Computed values

crystal; space group; functional; remark; formation energy [eV per atom]
hexagonal CuPdTa; P-6m2; r2SCAN+rVV10; -; -0.16
cubic IrWTa2; Fm-3m; rSCAN; doubtful: it includes the strain energy of another functional's geometry; -0.35
hexagonal RuBaTe; P-6m2; PET-OMat-S (machine-learned potential); -; -0.37
MgLi2SnTe4; I-4; r²SCAN; -; -0.80
tetragonal NiIrGe4; P4/mmm; GGA-PBEsol; -; -0.25
hexagonal ZnCdMgS3; P6_3mc; r²SCAN; -; -1.14
tetragonal SnMn4Sr4Ge3; I4mm; GGA-PBEsol; not the ground state; -0.23
tetragonal Mo2V3; I4/mmm; vdW-DF3-opt1; -; -0.11
monoclinic IrCo2V3; C2/m; HSE06; -; -0.06
tetragonal SnHgAu2Te4; I-42m; MACE-MPA-0 (machine-learned potential); -; -0.15
orthorhombic SnIn2Ca3; Cmmm; GGA-PBEsol; -; -0.57
orthorhombic Bi3Au2CuCa6; Immm; PBEsol+D3(BJ); -; -0.76
tetragonal AlPt2Hf2Sb; I-42d; LDA; doubtful: it includes the strain energy of another functional's geometry; -0.99
BaSr3Pd4Ag2; C2; GGA-PBEsol; -; -0.49
orthorhombic RhHfSi2; Pmn2_1; HSE06; -; -0.85
monoclinic LiSePS; Pm; PET-OMAD-S (machine-learned potential); -; -0.61